TiCr2 (Fd-3m): calculated and measured properties

Lattice constant a
- calculated, PBEsol: 6.774 Å
- calculated, r2SCAN: 6.809 Å
- experiment: 6.932 Å (C15)